Within r2SCAN, Sn4S2SeTe [C2/m, no. 12] is found to have a mean distance from the Sn site to its 6 nearest neighbours of 3.005 Å.
Within r2SCAN+D3(BJ), SnZrS3Se [Cm, no. 8] is found to have a mean distance from the Sn site to its 6 nearest neighbours of 2.616 Å.
Hf3SnSe6Te2 [P2/m, no. 10] was studied in r2SCAN+D3(BJ), where its mean distance from the Sn site to its 6 nearest neighbours equals 2.843 Å.
HfSnSe4 [P2/m, no. 10] was studied in r2SCAN+D3(BJ), where its mean distance from the Sn site to its 6 nearest neighbours equals 2.714 Å.
Within r2SCAN+D3(BJ), SnZr3SeTe7 [Pm, no. 6] is found to have a mean distance from the Sn site to its 6 nearest neighbours of 2.927 Å.
Sn2ZrTiS4Se4 [C2/m, no. 12] was studied in r2SCAN+D3(BJ), where its mean distance from the Sn site to its 6 nearest neighbours equals 2.615 Å.
Within r2SCAN, Sn3SSe2 [C2/c, no. 15] is found to have a mean distance from the Sn site to its 6 nearest neighbours of 2.975 Å.
Within r2SCAN+D3(BJ), Sn2TiSe4S2 [C2/m, no. 12] is found to have a mean distance from the Sn site to its 6 nearest neighbours of 2.652 Å.
Within r2SCAN, Sn2SeS [C2/m, no. 12] is found to have a mean distance from the Sn site to its 6 nearest neighbours of 2.959 Å.
Sn6Se5Te [C2/m, no. 12] was studied in r2SCAN, where its mean distance from the Sn site to its 6 nearest neighbours equals 3.039 Å.